Computed values

## reaction HBr* + O* → OH* + Br* on Si-terminated hexagonal MoSi2(10-11)
harmonic transition-state theory on r²SCAN+rVV10//rev-vdW-DF2 results
remark: the same calculation in rev-vdW-DF2 missed its lab check on barriers
log10 k<sub>fwd</sub> (s⁻¹ per site, unit coverages) at 200 °C: 10.5
log10 k<sub>fwd</sub> (s⁻¹ per site, unit coverages) at 300 °C: 10.8
log10 k<sub>fwd</sub> (s⁻¹ per site, unit coverages) at 400 °C: 11.0

## fluorinated monoclinic HfO2(-111), with 18.3 F per nm², one impact of a neutral 25 eV Ar atom, incident along the normal, aimed at a point 0.1 Å from the middle of the widest gap between the top atoms, on a line that passes 1.73 Å from F 1.0 Å above the top and 1.85 Å from F 0.3 Å above the top, slab at 0 K, depths below the host's highest atom, negative above it
r²SCAN molecular dynamics results
remark: one trajectory, not a mean
substrate kinetic energy E<sub>k</sub> at 1.2 fs: 0.00 eV
substrate kinetic energy E<sub>k</sub> at 7.1 fs: 0.00 eV
substrate kinetic energy E<sub>k</sub> at 13 fs: 0.01 eV
substrate kinetic energy E<sub>k</sub> at 19.1 fs: 0.19 eV
substrate kinetic energy E<sub>k</sub> at 25.6 fs: 1.33 eV
substrate kinetic energy E<sub>k</sub> at 30.4 fs: 3.70 eV

## regular Zn-O bond near the a-HfO<sub>2</sub>/a-InGaZn<sub>4</sub>O<sub>7</sub> interface, 0.2 Å into the amorphous HfO2 from interface 1, total charge 0, reaction: among the atoms of Zn-O + H2O, a step that breaks O-Hf and O-H and forms Ga-O, Zn-O, Zn-O, O-Hf and O-H
r²SCAN+rVV10 results
remark: one path at one site in one model; a more direct path may be much lower; not checked against measurements
forward energy barrier: 0.73 eV

## amorphous In-Zn-O with In:Zn = 5:1, O atom (bonded to 4 In; 3.29 Å from the defect) at an O vacancy holding one H (charge +1; as H on metal; the missing O was bonded to 1 In and 2 Zn; nearest metals In at 1.8 Å, Zn at 2.1 Å, Zn at 2.7 Å, In at 3.6 Å and In at 3.6 Å)
HSE06 on r²SCAN geometries results
remark: such values missed their lab check; a learned potential made the glass; the sign means little, as η is near 1
¹⁷O C_Q: -2.29 MHz

## sphalerite-structure AlN:Y (25 at.% of cations), zero pressure, one Al<sub>36</sub>Y<sub>12</sub>N<sub>48</sub> SQS
r²SCAN+rVV10 results
remark: not checked against measurements
a-axis lattice parameter: 4.580 Å

## interstitial Ba in amorphous Si<sub>3</sub>N<sub>4</sub>, most stable site in each amorphous cell, cell-averaged
DD-PBE0 on r²SCAN geometries results
remark: not checked against measurements; a learned potential made the glass; the guest binds to a flaw of the glass in some cells; a charge between them is left out, as it didn't stay on the guest
E(+2/0) - E<sub>VBM</sub>: 2.07 eV

## the gas-phase dissociation SeCl(SMe) → SeCl + SMe
r²SCAN-D4//ωB97X-D3(BJ) results
remark: not checked against measurements
bond dissociation energy at 0 K: 2.46 eV

## gas-phase reaction Mo(CO)5(CNMe) → Mo(CO)5 + CNMe, CNMe: methyl isocyanide
PBE0-D3(BJ) results
remark: this method missed its lab check
BDE at 298 K: 186.9 kJ mol⁻¹
entropy of reaction, ΔS<sub>rxn</sub> (T = 298 K, P = 1 bar): 155 J/(mol K)

## metallic rhodium (space group #225), substitutional Ru
r²SCAN + defect scattering theory results
residual resistivity increase per at.% of defects, dilute limit: 0.478 μΩ cm per at.%

## Mo(110) with a terrace I coverage of 3.6 nm⁻², etch step *MoI3 + *I → MoI4(g) (the Mo is an adatom, and takes I from the terrace), surface area of 1.12 nm² per cell
RPBE//r²SCAN+rVV10 results
remark: not checked against measurements; the open-shell product is less sure
E<sub>a</sub>,overall (largest rise from any state to a later one, incl. desorption): 3.87 eV

## alpha-quartz silicon dioxide, As-F pair (As<sub>Si</sub>–F<sub>i</sub>), charge -1, spin 1/2, about C1 symmetry, nucleus: O with 1 Si at 1.60 Å and 1 As at 1.86 Å, 1.86 Å from the atom with the most spin
HSE06 results
remark: this charge is never the stable one
isotropic hyperfine parameter a for ¹⁷O: -79.8 MHz
¹⁷O axial hyperfine parameter b with A∥ = a + 2b: -21.7 MHz
¹⁷O C<sub>Q</sub>: -6.19 MHz
quadrupole asymmetry parameter: 0.58
N↑ − N↓ in the atom's Voronoi cell: 0.130 electrons
s contribution to the site's PAW-sphere spin magnetisation: 0.010 electrons

## potassium–zinc neutral-atom pair in isolation, lowest state found, referenced to the free atoms
scalar-relativistic ωB97M-V results
remark: not checked against measurements
pair potential V(r) at r = 0.2 Å: 10638.7 eV
pair potential V(r) at r = 0.25 Å: 6527.9 eV
pair potential V(r) at r = 0.3 Å: 4199.6 eV
pair potential V(r) at r = 0.35 Å: 2841.3 eV
pair potential V(r) at r = 0.4 Å: 2014.8 eV
pair potential V(r) at r = 0.45 Å: 1479.2 eV

## amorphous InGaZnO4, O atom (of a hydroxyl; neighbours Zn at 2.09 Å (which has 5 O), In at 2.18 Å (6 O), Zn at 2.28 Å (4 O); H at 0.972 Å; 0.97 Å from the defect) at interstitial H (charge -1; as a hydroxyl; nearest metals Zn at 2.6 Å, Zn at 2.7 Å, In at 2.7 Å, Ga at 3.1 Å and Ga at 3.3 Å)
LAK on r²SCAN geometries results
remark: such values missed their lab check; a learned potential made the glass; metals trap two of the electrons, and in HSE06 such forms are almost never as stable as charge +1; includes a lasting rearrangement of the glass
¹⁷O C_Q: -6.29 MHz
η (EFG): 0.35

## the aqueous cleavage of the Si-N bond of Si(NH2)(OH)2-N(SiH3)2 (a cluster model of silicon nitride) by HF2⁻, 3 further explicit waters, etchant at 1 mol/L, associative path
r²SCAN-D4/SMD//B3LYP-D4 results
remark: this method missed its lab check; in ωB97M-V/SMD it lies below a neighboring minimum, so is no barrier from that side
ΔG(separated reactants → H-transfer TS3) at 25 °C: 16.2 kJ mol⁻¹

## 4H-silicon carbide, Mo incorporated on the Si sublattice, 4H, Si(k) site, neutral charge state, 2 unpaired electrons
PBEsol results
remark: from a small supercell, whose images affect the defect strongly
d(Mo–C) for the 3 closest C atoms: 2.01 Å
spring constant along the Mo–C axis for each of the 3 nearest C atoms: 12.8 eV/Å²
4th shortest Mo–C interatomic distance: 2.06 Å
Mo–C stretching force constant for the 4th nearest C atom: 9.8 eV/Å²

## non-crystalline In–Ga–Zn oxide with [In]:[Ga]:[Zn] = 3:1:2, O atom (bonded to 1 In, 1 Ga and 1 Zn; 3.83 Å from the defect) at an O vacancy holding one H (charge -1; as H on metal; the missing O was bonded to 3 In and 1 Zn; nearest metals Zn at 1.7 Å, In at 2.1 Å, In at 2.4 Å, In at 2.5 Å and In at 3.5 Å)
r2SCAN results
remark: not checked against measurements; a learned potential made the glass; it may ionize in a larger cell; metals trap two of the electrons, and in HSE06 such forms are almost never as stable as charge +1; without the cell's charged background, about 0.2 eV higher per unit of positive charge; with the core hole its sign may differ
initial-state chemical shift of the O 1s binding energy from its mean in the defect-free film: 0.13 eV
defect-induced initial-state shift in the O 1s binding energy of the same atom: 0.36 eV

## single Pt atom on suspended single-layer GaS with one V_S in the top face, adsorbed from above
r²SCAN+rVV10 results
remark: this method missed its lab check
h above the central plane of the sheet: 2.48 Å

## gas-phase reaction e + ScH → H⁺ + Sc + 2e
B2GP-PLYP-D3(BJ)//ωB97X-D3(BJ) results
remark: not checked against measurements; a ground state's spin is unsure
reaction threshold energy from thermochemistry at 0 K: 15.70 eV

## Si3N4, recoiling N atom, β-Si3N4 structure, off the threefold axes, bonded to 3 Si, 182-atom cell at 0 K, kicked about 3° off [11-20], 60° from pointing at a bonded neighbour, on a line that passes 1.4 Å from the N atom 2.5 Å ahead
r²SCAN molecular dynamics results
largest single-atom E<sub>kin</sub> excluding the struck atom, following a recoil of 11.9 eV: 1.2 eV
largest single-atom E<sub>kin</sub> excluding the struck atom, following a recoil of 14.3 eV: 1.2 eV
largest single-atom E<sub>kin</sub> excluding the struck atom, following a recoil of 17.2 eV: 1.8 eV
largest single-atom E<sub>kin</sub> excluding the struck atom, following a recoil of 20.6 eV: 1.7 eV
largest single-atom E<sub>kin</sub> excluding the struck atom, following a recoil of 22.6 eV: 3.4 eV
largest single-atom E<sub>kin</sub> excluding the struck atom, following a recoil of 24.8 eV: 2.8 eV

## amorphous Al<sub>2</sub>O<sub>3</sub> film surface with an areal OH density of 7.2/nm², reaction O-H* + InMe3 → O-InMe2* + CH4 (InMe3 = trimethylindium), at a gas pressure of 10 Pa, in a 1.11 nm² simulation cell
transition-state theory on ωB97M-V//r²SCAN+rVV10 results
remark: r2SCAN+rVV10 missed its lab check on sticking probabilities; includes a surface proton's move; one patch of a glass that a learned potential made; the slab has a lower form; with estimated vibrations
Arrhenius activation energy at 250 °C, relative to the adsorbed state: 0.46 eV
log10 k<sub>fwd</sub> (k<sub>fwd</sub> in s⁻¹, adsorbed reactant) at 250 °C: 8.5

## O penetration TS at Al<sub>3</sub>Ta(110) (Al-terminated), the most weakly bound atom of an adsorbed layer of 4.3 O atoms/nm² (3 per cell), with the others left on the surface, between its most stable site up to 2.15 Å deep and that 2.15 to 5 Å deep
rev-vdW-DF2 results
greatest distance moved by a host atom under the combined influence of the cell's O atoms: 0.39 Å
substrate deformation energy per supercell caused by all its O atoms: 1.39 eV

## amorphous Ga-Zn oxide (Ga:Zn = 1:5), Zn atom (bonded to 3 O at 1.85 to 1.91 Å), defect-free, quenched sample 1
r2SCAN results
remark: such values missed their lab check; a learned potential made the glass
C_Q(⁶⁷Zn): 55.2 MHz
η (EFG): 0.32

## CaF2-type cobalt disilicide, H hopping between interstitial positions, path: the lowest for long-range travel
RPBE results
remark: not checked against measurements
lowest principal value of the elastic dipole difference, saddle point minus orientation-averaged ground state (positive = expansive): -4.5 eV
ΔP<sub>2</sub> (ΔP<sub>1</sub> ≤ ΔP<sub>2</sub> ≤ ΔP<sub>3</sub>), principal values of the saddle-point elastic dipole minus the orientation-averaged ground-state dipole, positive = expansive: 1.5 eV
ΔP<sub>max</sub>, largest principal elastic dipole of the transition state after subtracting the orientation-averaged ground-state dipole (positive for dilatation of the crystal): 7.1 eV

## nickel monosilicide (space group #62), freestanding 1.34 nm thick membrane with (010) surface orientation, made, 8 monolayers, 300 K, transport along [001]
PBEsol on rescaled r²SCAN geometries results
remark: not checked against measurements
conductance per unit width in the ballistic limit (Fermi energy shifted by -0.2 eV): 6.67 G₀/nm
conductance per unit width in the ballistic limit (Fermi energy shifted by -0.1 eV): 8.19 G₀/nm
conductance per unit width in the ballistic limit (Fermi energy shifted by +0.1 eV): 7.90 G₀/nm
conductance per unit width in the ballistic limit (Fermi energy shifted by +0.2 eV): 7.86 G₀/nm

## intermediate in the aqueous cleavage of the Ge-H bond of Ge(GeH3)2F-H (a cluster model of germanium) by F⁻, 3 further explicit waters, etchant at 1 mol/L, associative path; at this point: adduct
B3LYP-D4/C-PCM results
internuclear distance of the scissile Ge–H bond to the leaving group: 1.540 Å

## tellurium–osmium neutral-atom pair in isolation, lowest state found, impact parameter b = 0, vs. E<sub>cm</sub>
scalar-relativistic PBE0 results
remark: not checked against measurements
distance of closest approach r<sub>0</sub> at E = 300 eV: 1.009 Å
distance of closest approach r<sub>0</sub> at E = 1000 eV: 0.756 Å
distance of closest approach r<sub>0</sub> at E = 3000 eV: 0.557 Å

## aqueous GeH(GeH<sub>3</sub>)<sub>2</sub>-H + HF<sub>2</sub>⁻ reaction (Ge–H scission in a cluster model of Ge), 1 further explicit water, etchant at 1 mol/L, direct path with no adduct
LC-ωPBE-D3(BJ)/SMD//B3LYP-D4 results
remark: this method missed its lab check; with so few waters the separated reactants lie too high, so the etchant seems too reactive
Gibbs energy change ΔG for forming the prereaction complex from the separated reactants at 25 °C: 32.6 kJ mol⁻¹
Gibbs energy of activation Δ‡G from separated reactants (germanium–fluorine bond formation, germanium–hydrogen bond cleavage and hydrogen transfer, T = 25 °C): 142.9 kJ mol⁻¹
Gibbs energy ΔG of the post-reactive complex relative to the reactants at infinite separation (25 °C): 35.8 kJ mol⁻¹

## Ti adsorbed on free-standing single-layer 2H-WTe<sub>2</sub>
HSE06 results
remark: the same atoms are lower as another defect; not checked against measurements
binding energy of the free neutral atom to the sheet (positive if bound): 1.80 eV

## gas-phase reaction Y(NCO)3 → Y(NCO)2 + NCO
a collision-limit estimate on ωB97M-V//PBE0-D3(BJ) results
remark: not checked against measurements
log10 k<sub>∞</sub> (s⁻¹), upper bound, 200 °C: -38.1
log10 k<sub>∞</sub> (s⁻¹), upper bound, 300 °C: -28.2
log10 k<sub>∞</sub> (s⁻¹), upper bound, 400 °C: -21.2

## intermediate in the aqueous cleavage of the Ge-O bond of Ge(GeH3)3-OH (a cluster model of germanium) by H2O2 (keeping its O-O bond), 3 further explicit waters, etchant at 1 mol/L, associative path; at this point: adduct
ωB97M-V/SMD//B3LYP-D4 results
Ge-O WBO (bond to leaving group): 0.46
partial charge on the central Ge from IAO population analysis: 0.45 e
charge of the departing O atom in the intrinsic atomic orbital basis: -0.90 e

## uncovered (111) face of iridium, surface Ir atom (bonded to 9 Ir, and to N of the adsorbate; 0.1 Å above the adsorbate-free surface's top heavy atom; one of 3 alike) beside intact adsorbed NO, at a coverage of 0.98/nm²
RPBE ΔSCF on r²SCAN+rVV10 geometries results
Ir 4f7/2 core-level binding energy (CLBE, Fermi-level reference, aligned to one measured peak): 60.53 eV
E<sub>B</sub>(Ir 4f7/2) − E<sub>B</sub>(substrate Ir 4f7/2): -0.28 eV

## amorphous ZrSiO4, one He atom, at one cell's lowest site, centred 2.71 Å from the nearest atom of the undisturbed glass, closest contact He to O 2.72 Å
r²SCAN on r²SCAN+rVV10 geometries results
remark: not checked against measurements; a learned potential made the glass
solution energy E<sub>sol</sub> (gas-phase reference, negative = bound): 0.08 eV